Simulation summary

isolated neutral Y–Pt diatomic system, lowest electronic state found, unrestricted calculation
functional: scalar-relativistic r²SCAN
expectation value of S² at a separation of 0.35 Å: 3.76
expectation value of S² at a separation of 0.4 Å: 3.77
expectation value of S² at a separation of 0.45 Å: 3.76
expectation value of S² at a separation of 0.5 Å: 3.76
expectation value of S² at a separation of 0.6 Å: 3.76
expectation value of S² at a separation of 0.7 Å: 3.75

monoclinic Hf0.5Zr0.5O2 (P21/c) missing 3.12% of its O atoms, with the resulting vacancies uncompensated, coherent with the (111) plane of the polar phase at 0% biaxial strain, in its own most stable orientation, one SQS supercell (Hf16Zr16O62)
functional: LDA
remark: not checked against measurements; the monoclinic phase is strongly distorted
mean strain-clamped static permittivity, electronic plus ionic: 28.7
clamped static ε⊥, with the long axis at approx. 55° and the twofold axis at approx. 55° to the film normal and the normal within its acute angle: 22.5
mean electronic dielectric constant: 5.63
ε_min^S (static, smallest principal value): 17.2
second-largest principal static permittivity at constant strain: 23.3
highest principal component of the static clamped-strain permittivity: 45.5

gas-phase EI fragmentation pathway Mg(SH)2 + e⁻ → [Mg(SH)]⁺ + SH + 2e⁻
functional: ωB97M-V//ωB97X-D3(BJ)
remark: not checked against measurements
thermodynamic energy threshold E_thr at 0 K: 10.81 eV

eta2-CuAl (space group #12), (011) single crystal, in-plane transport perpendicular to [01-1], fully diffuse surface scattering (p = 0)
functional: r²SCAN + a Boltzmann size-effect model
remark: not checked against measurements; its bulk resistivity comes from a calculation that missed its lab check
resistivity at 295 K for a film thickness of 5 nm: 23.7 micro-ohm cm
resistivity at 295 K for a film thickness of 10 nm: 15.1 micro-ohm cm
resistivity at 295 K for a film thickness of 20 nm: 10.5 micro-ohm cm

reduced-density amorphous InGaZnO4 (ρ = 5.24 g cm⁻³), O atom (neighbours Zn at 1.87 Å (which has 3 O), Zn at 1.98 Å (4 O), Zn at 2.08 Å (4 O), In at 2.20 Å (3 O); 2.55 Å from the defect) at an O vacancy (charge 0; the missing O was bonded to 3 In and 1 Zn; nearest metals In at 1.5 Å, In at 2.0 Å, Zn at 2.8 Å, In at 2.8 Å and In at 3.3 Å), broadened by 1 eV, energy scale aligned to the experimental peak of ZnO
functional: r²SCAN with half a core hole
remark: such values missed their lab check; a learned potential made the glass
photon energy of the 5th of 5 absorption maxima at the oxygen K edge: 543.0 eV

the aqueous conversion of [FeF5(H2O)]²⁻ (octahedral, sextet) to [FeF5]²⁻ (trigonal bipyramidal, sextet), balanced by liquid water
functional: LC-ωPBE-D3(BJ)/SMD//B3LYP-D4 with no outer waters
remark: not checked against measurements
standard-state Gibbs free energy change (25 °C): -11.6 kJ mol⁻¹

(100) HfF4 surface, reaction Hf* + 4 F* + 3 HBr(g) → Hf vacancy + HfFBr3(g) + 3 HF(g) at a top Hf atom (originally bonded to 6 F), 1.52 nm² slab cell
functional: HSE06-D3(BJ)//r²SCAN+rVV10
remark: r2SCAN+rVV10 missed its lab check on which materials etch
overall reaction energy, normalized per atom removed: 3.55 eV

YNi2Ge2 (space group I4/mmm), r2SCAN structure
functional: r²SCAN+SOC
resistivity–mean free path product for transport along a, constant-λ approximation: 12.4 ×10⁻¹⁶ Ω m²
resistivity–mean free path product for transport along c, constant-λ approximation: 9.49 ×10⁻¹⁶ Ω m²
constant-mean-free-path ρλ (harmonic mean over the three principal axes): 11.2 ×10⁻¹⁶ Ω m²

bare Mo(110), reaction HfCp(NMe2)3 → Hf(NMe2)3* + C5H5* (HfCp(NMe2)3 = (cyclopentadienyl)tris(dimethylamido)hafnium), 1.12 nm² cell, gas at 10 Pa
functional: transition-state theory on optB88-vdW//r²SCAN+rVV10
remark: r2SCAN+rVV10 missed its lab check on sticking probabilities; a higher saddle may lie on the way; crowded by its periodic images; the saddle covers only part of the step; with estimated vibrations
log k (base 10, k in s⁻¹) for the surface reaction from the adsorbed state at 250 °C: 4.9

O vacancy with added F near the amorphous HfO2/amorphous In3GaZn2O8 interface, within non-crystalline HfO2, 0.8 Å from interface no. 1
functional: r²SCAN
remark: one site in one model; the defect moves or rebonds away from this site; a lower structure may be missing; not checked against measurements
detachment energy of fluorine as a free atom when the Fermi level lies at the valence band edge of amorphous In3GaZn2O8: 3.39 eV
binding energy Eb referenced to an isolated F atom, positive for a bound state, for the Fermi level at the middle of the amorphous In3GaZn2O8 band gap: 3.98 eV
F binding energy with EF at the conduction band edge of a-In3GaZn2O8 (free-atom reference, positive = bound): 4.57 eV

aqueous conversion of [CeF5(H2O)2]⁻ (pentagonal bipyramidal, singlet) to [CeF5]⁻ (trigonal bipyramidal, singlet), mass-balanced with liquid-phase water
functional: PBE0-D3(BJ)/SMD//B3LYP-D4 with no outer waters
remark: not checked against measurements
standard-state Gibbs free energy change (25 °C): -12.6 kJ mol⁻¹

fluorinated β-phase Ga2O3(010) with 11.6 F per square nanometre, reaction Ga(CO)2* + 3 F* → Ga vacancy + GaF3(CO)2(g) at a top Ga atom (originally bonded to 3 F and 2 O), 1.37 nm² slab cell
functional: ωB97M-V//r²SCAN+rVV10
remark: not checked against measurements; a state may be metastable; the surface is metastable, as it has a lower form
energy change on desorption of the etch product: 4.36 eV